Calculated properties

| Formula | Space group | Case | Functional | Result |
|---|---|---|---|---|
| Ba1 Bi1 H1 Mg1 | P3m1, #156 | - | r2SCAN-L | hole effective mass (harmonic mean over directions) 0.367 mₑ |
| Br2 H1 La1 | P6_3/mmc, #194 | - | GW (G₀W₀@HSE06) | calculated minimum direct band gap 5.997 eV |
| B1 Ga1 P2 | P3m1, #156 | -3% biaxial strain parallel to (0001) | HSE06 | lattice parameter along the a axis 3.400 Å; lattice constant c 11.95 Å; calculated density 3.956 g/cm^3; average distance from each atom to its closest neighbor 2.082 Å; shortest bond length from P to its first coordination sphere 1.968 Å; d_max from P to its first coordination shell 2.343 Å |
| Mn1 V3 | Cmmm, #65 | - | HSE06 | calculated band gap E_g 0.00 eV |
| K2 Pb1 Te4 Ti1 | P2/m, #10 | - | SevenNet-0 (machine-learned potential) | arithmetic mean of the Voigt and Reuss shear moduli 9.94 GPa; Young's modulus E in the Hill approximation 26.37 GPa; Poisson's ratio from the Hill-averaged bulk and shear moduli 0.327; longitudinal wave velocity of the polycrystalline aggregate 2.784 km/s; polycrystalline transverse sound velocity 1.412 km/s; Debye temperature from elastic constants 143.9 K |
| arsenopyrite-type IrN2 | - | +1.5% uniaxial strain parallel to [100] | PBEsol | lowest ω_opt(Γ) (< 0 if imaginary) 174.1 cm-1 |
| Ge5C3 | Cm | +2% biaxial strain in the (001) plane | PBEsol | electronic density of states near the Fermi level (within about 0.2 eV) 0.120 states/eV per atom |
| ordered ZnS0.25Se0.25Te0.5 | P3m1, #156 | - | PET-MAD-S 1.6 (machine-learned potential) | bulk modulus B 55 GPa |